DFT results

C49 TiSi2 (Cmcm), (001) surface, 3.6 Å film
functional: DFT (PBE)
density of states N(E) averaged over approximately EF ± 0.2 eV: 0.751 states/eV per atom

CoNiAl2 (P2_1)
functional: r2SCAN meta-GGA
density of states N(E) averaged over approximately EF ± 0.2 eV: 0.740 states/eV per atom

(010) HfMoAs2 surface (Imm2), 7.1 Å slab
functional: DFT (PBE)
density of states N(E) averaged over approximately EF ± 0.2 eV: 0.707 states/eV per atom

(100) ZrGa3 surface (I4/mmm), 3.9 Å slab
functional: DFT (PBEsol)
density of states N(E) averaged over approximately EF ± 0.2 eV: 0.722 states/eV per atom

(10-10) Pt2CuAl6 surface (P-3m1), 14.3 Å slab
functional: DFT (PBE)
density of states N(E) averaged over approximately EF ± 0.2 eV: 0.410 states/eV per atom

(0001) FeRu3 surface (P6_3/mmc), 4.2 Å slab
functional: RPBE
remark: doubtful
density of states N(E) averaged over approximately EF ± 0.2 eV: 1.555 states/eV per atom

(110) LiBeIrCu surface (F-43m), 9.8 Å slab
functional: DFT (PBE)
density of states N(E) averaged over approximately EF ± 0.2 eV: 0.333 states/eV per atom

(110) CoTi surface (Pm-3m), 12.5 Å slab
functional: r2SCAN meta-GGA
remark: doubtful
density of states N(E) averaged over approximately EF ± 0.2 eV: 0.920 states/eV per atom

(0001) hcp elemental cadmium surface, 11.3 Å slab
functional: PBEsol+SOC
remark: doubtful
density of states N(E) averaged over approximately EF ± 0.2 eV: 0.193 states/eV per atom

CoNiGeSi (P4mm), (110) surface, 8.9 Å film
functional: optB88-vdW
density of states N(E) averaged over approximately EF ± 0.2 eV: 0.587 states/eV per atom

(100) TiPtSiGe surface (Pmn2_1), 5.5 Å slab
functional: r2SCAN meta-GGA
density of states N(E) averaged over approximately EF ± 0.2 eV: 0.714 states/eV per atom

B27-titanium monoboride
functional: DFT-LDA
density of states N(E) averaged over approximately EF ± 0.2 eV: 0.519 states/eV per atom

(0001) omega-phase zirconium surface, 14.7 Å slab
functional: DFT (PBE)
density of states N(E) averaged over approximately EF ± 0.2 eV: 1.137 states/eV per atom

Ru3Al (Immm)
functional: DFT (PBEsol)
density of states N(E) averaged over approximately EF ± 0.2 eV: 0.910 states/eV per atom
average vF: 3.220 10⁵ m/s

HfTiN2 (P4/mmm)
functional: DFT-LDA
density of states N(E) averaged over approximately EF ± 0.2 eV: 0.381 states/eV per atom
average vF: 7.805 10⁵ m/s

D022 titanium trialuminide (I4/mmm)
functional: DFT (PBE)
density of states N(E) averaged over approximately EF ± 0.2 eV: 0.446 states/eV per atom
average vF: 4.546 10⁵ m/s

PdSn, film, in (100) orientation,, thickness ≈ 9 Å, Bi substituted for the outermost Sn
functional: PW91
density of states N(E) averaged over approximately EF ± 0.2 eV: 0.544 states/eV per atom

LiAl3, film, in (111) orientation,, thickness ≈ 12 Å, In substituted for the outermost Al
functional: DFT (PBEsol)
density of states N(E) averaged over approximately EF ± 0.2 eV: 0.389 states/eV per atom

(100) Mn2GaSi surface (Pmn2_1), 7.7 Å slab
functional: DFT-LDA
density of states N(E) averaged over approximately EF ± 0.2 eV: 0.683 states/eV per atom
spin polarisation of the electronic states near the Fermi level: -46.51 %
largest local spin magnetic moment μ_spin: 2.977 Bohr magnetons

(11-20) HfMoN2 surface (P-6m2), 4.5 Å slab
functional: DFT (PBE)
density of states N(E) averaged over approximately EF ± 0.2 eV: 0.562 states/eV per atom

(110) Ni3Sn4 surface (C2/m), 7.6 Å slab
functional: DFT-LDA
density of states N(E) averaged over approximately EF ± 0.2 eV: 0.663 states/eV per atom

Ba2SrSi6 (C2/m)
functional: DFT (PBEsol)
density of states N(E) averaged over approximately EF ± 0.2 eV: 0.289 states/eV per atom
GH: 38.86 GPa
Young's modulus (Voigt–Reuss–Hill average): 95.06 GPa
Voigt-Reuss-Hill Poisson ratio ν_VRH: 0.223
aggregate compressional wave velocity VP: 5.162 km s⁻¹
polycrystalline transverse sound velocity: 3.082 km s⁻¹

(001) Ta3Ge4Si2 surface (C2), 6.7 Å slab
functional: MS2
density of states N(E) averaged over approximately EF ± 0.2 eV: 0.852 states/eV per atom

(10-11) hcp elemental rhodium surface, 8.2 Å slab
functional: DFT (PBE)
density of states N(E) averaged over approximately EF ± 0.2 eV: 1.748 states/eV per atom

(111) fcc copper surface, 16.5 Å slab
functional: r²SCAN+D3(BJ)
density of states N(E) averaged over approximately EF ± 0.2 eV: 0.293 states/eV per atom

PdNi, film, in (110) orientation,, t_film ≈ 9 Å, surface ∥ parent {100}_cubic, outermost Pd → Pt
functional: WC
density of states N(E) averaged over approximately EF ± 0.2 eV: 1.626 states/eV per atom
spin polarisation of the electronic states near the Fermi level: -62.13 %
largest local spin magnetic moment μ_spin: 0.825 Bohr magnetons

(11-20) Li5Al4 surface (P-3m1), 6.7 Å slab
functional: DFT (PBE)
density of states N(E) averaged over approximately EF ± 0.2 eV: 0.415 states/eV per atom

(100) TiNbO4 surface (I-4m2), 5.9 Å slab
functional: DFT (PBE)
density of states N(E) averaged over approximately EF ± 0.2 eV: 0.317 states/eV per atom
spin polarisation of the electronic states near the Fermi level: 26.01 %
largest local spin magnetic moment μ_spin: 0.168 Bohr magnetons

WP (tungsten monophosphide) (I4_1md), (110) facet, 4.5 Å slab
functional: DFT (PBEsol)
density of states N(E) averaged over approximately EF ± 0.2 eV: 0.621 states/eV per atom

(001) pyrite-type silicon diphosphide surface, 8.5 Å slab
functional: DFT (PBEsol)
density of states N(E) averaged over approximately EF ± 0.2 eV: 0.089 states/eV per atom

VGe2 (P6222), (0001) surface, 8.8 Å film
functional: DFT-LDA
density of states N(E) averaged over approximately EF ± 0.2 eV: 0.967 states/eV per atom
spin polarisation of the electronic states near the Fermi level: -4.41 %
largest local spin magnetic moment μ_spin: 0.900 Bohr magnetons

(001) Co2Pd surface (Immm), 11.9 Å slab
functional: DFT (PBEsol)
density of states N(E) averaged over approximately EF ± 0.2 eV: 1.147 states/eV per atom
spin polarisation of the electronic states near the Fermi level: -73.98 %
largest local spin magnetic moment μ_spin: 1.989 Bohr magnetons